Calculated properties

We ran MS2 on Sr4Hf4Pb4BiAs [#1] (remark: doubtful: it includes the strain energy of another functional's geometry) and found that its alloy formation enthalpy from the Cc parent compounds Sr2Hf2Pb2Bi and Sr2Hf2Pb2As is -9.074 meV per atom.